{"formula": "ZrNb2C2", "sg": "Immm", "xc": "r2SCAN+SOC", "ΔE_f [eV per atom]": -0.8}
{"formula": "TiNa₂Rb₂Se₄", "sg": "C222", "xc": "LDA", "ΔE_f [eV per atom]": -1.2}
{"formula": "ScLiSTe", "sg": "P3m1", "xc": "mBEEF", "remark": "doubtful: the cell isn't fully relaxed", "computed direct band gap [eV]": 1.768}
{"formula": "C15 Laves phase BaPd2", "sg": "Fd-3m", "xc": "OFR2", "computed bandgap energy [eV]": 0.0}
{"formula": "LaGa2Cu3O6", "sg": "C2/m", "xc": "PBEsol", "remark": "doubtful: it relaxed to a cell whose proportions differ from the given one's by over 8%", "isotropic aggregate V_P [km s⁻¹]": 5.663, "polycrystalline transverse sound velocity [km s⁻¹]": 2.692, "θ_D^el [K]": 385.3}
{"formula": "RbNaO", "sg": "F-43m", "xc": "r2SCAN", "median energy of optical transitions [eV]": 6.512}
{"formula": "VWSiGe", "sg": "Pmm2", "xc": "PET-OMAD-S (machine-learned potential)", "lowest optical-branch frequency at the BZ center (negative for an imaginary mode) [cm-1]": 100.4}
{"formula": "W₃Si₄", "sg": "I4/mmm", "xc": "rVV10", "atomic volume [A^3/atom]": 14}